First-principles data

## monoclinic Au₃Sn₂Bi₂ (1 1 0) surface (space group C2/m), 12.1 Å thick
r²SCAN results
mean distance to the closest neighbouring atom: 2.771 angstrom
slab thickness between the outermost nuclei: 10.72 angstrom
smallest interatomic separation: 2.730 angstrom

## rhombohedral KRhF₆ (11-20) surface (space group R-3m), 11.3 Å thick
r²SCAN results
mean distance to the closest neighbouring atom: 1.982 angstrom
slab thickness between the outermost nuclei: 10.29 angstrom
smallest interatomic separation: 1.856 angstrom

## trigonal Mg₃RhPt₂ (10-10) surface (space group P-3m1), 7.6 Å thick
r²SCAN results
mean distance to the closest neighbouring atom: 2.614 angstrom
slab thickness between the outermost nuclei: 6.517 angstrom
smallest interatomic separation: 2.527 angstrom

## orthorhombic BaMg₂S₃ (0 1 0) surface (space group Immm), 10.3 Å thick
HSE results
mean distance to the closest neighbouring atom: 2.583 angstrom
slab thickness between the outermost nuclei: 8.085 angstrom
smallest interatomic separation: 2.427 angstrom

## monoclinic MnFe₃Co (0 1 0) surface (space group Cm), 7.9 Å thick
GGA-PBEsol results
mean distance to the closest neighbouring atom: 2.378 angstrom
slab thickness between the outermost nuclei: 5.965 angstrom
smallest interatomic separation: 2.352 angstrom

## rhombohedral Mg₂LaZn₂Sn₂ (11-20) surface (space group R-3m), 11.7 Å thick
r²SCAN results
mean distance to the closest neighbouring atom: 2.836 angstrom
slab thickness between the outermost nuclei: 9.928 angstrom
smallest interatomic separation: 2.642 angstrom

## monoclinic RuNiGeSi (0 0 1) surface (space group P2₁), 13.9 Å thick
r²SCAN results
mean distance to the closest neighbouring atom: 2.373 angstrom
slab thickness between the outermost nuclei: 12.32 angstrom
smallest interatomic separation: 2.320 angstrom

## YPdGe2 (space group Cmcm), (001) surface, 6.4 Å film
r²SCAN results
mean distance to the closest neighbouring atom: 2.627 angstrom
slab thickness between the outermost nuclei: 4.467 angstrom
smallest interatomic separation: 2.466 angstrom

## In5NAs3Sb (space group R3m), (11-20) surface, 4.2 Å film
r²SCAN results
mean distance to the closest neighbouring atom: 2.463 angstrom
slab thickness between the outermost nuclei: 3.354 angstrom
smallest interatomic separation: 2.082 angstrom

## tetragonal PbCdZn₂Se₄ (1 0 0) surface (space group I-4), 12.2 Å thick
HSE results
remark: doubtful: the cells may differ in a second way, such as a distortion that only some of them made, so their differences needn't come from the stated change
mean distance to the closest neighbouring atom: 2.489 angstrom
slab thickness between the outermost nuclei: 11.88 angstrom
smallest interatomic separation: 2.310 angstrom

## trigonal Ru₅RhPt₂ (11-20) surface (space group P3m1), 4.1 Å thick
r²SCAN results
mean distance to the closest neighbouring atom: 2.464 angstrom
slab thickness between the outermost nuclei: 2.796 angstrom
smallest interatomic separation: 2.369 angstrom

## RuIr (space group P-3m1), (10-10) surface, 9.4 Å film
r²SCAN results
mean distance to the closest neighbouring atom: 2.618 angstrom
slab thickness between the outermost nuclei: 7.628 angstrom
smallest interatomic separation: 2.585 angstrom

## MgSc₃Pd₂, (110)-oriented film, thickness ~12 Å, Cd replacing the outermost Mg atoms
GGA-PBEsol results
mean distance to the closest neighbouring atom: 2.768 angstrom
thickness t measured between outermost atomic centres: 9.530 angstrom
substituent–host NN distance in the slab: 2.937 angstrom

## MgSc5N6 (space group C2/m), (010) surface, 4.7 Å film
r²SCAN results
mean distance to the closest neighbouring atom: 2.189 angstrom
slab thickness between the outermost nuclei: 3.121 angstrom
smallest interatomic separation: 2.168 angstrom

## orthorhombic ZrTaC₂ (0 1 0) surface (space group Pmmn), 9.1 Å thick
r²SCAN results
mean distance to the closest neighbouring atom: 2.199 angstrom
slab thickness between the outermost nuclei: 6.944 angstrom
smallest interatomic separation: 2.070 angstrom

## monoclinic BaPdIn (0 0 1) surface (space group C2/m), 5.7 Å thick
r²SCAN results
mean distance to the closest neighbouring atom: 2.784 angstrom
slab thickness between the outermost nuclei: 3.704 angstrom
smallest interatomic separation: 2.705 angstrom